DFT results

r2SCAN run on Cu11O6 in C2/m finished: density ρ = 6.10 g/cc, cohesive energy of the solid = 4.01 eV/atom, Fermi-level density of states = 0.245 per eV per atom
r²SCAN+U+rVV10 run on KNiFeCl6 in P21/m finished: density ρ = 2.98 g/cc, formation energy ΔEcp relative to the most competing phases = 102 meV atom⁻¹
r²SCAN+U run on SrCr2O4 in Cmcm finished: largest local moment = 2.40 μ_B, Js = 0.00 T, ferromagnetic stabilization energy relative to the lowest competing magnetic order = -38 meV per magnetic atom
r2SCAN run on Li2TiV3O8 in R-3m finished: calculated minimum direct band gap = 0.07 eV
r2SCAN run on RuAuCd2H2 in P4/mmm finished: magnetic moment = 0.00 μB per atom
r2SCAN run on La2AuTl in Pmma finished: magnetic moment = 0.00 μB per atom
r²SCAN+rVV10 run on Hf5Au3B in P63/mcm finished: heat of formation = -0.58 eV/atom
r²SCAN+rVV10 run on LaBiOSe2 in P4/nmm finished: heat of formation = -1.94 eV/atom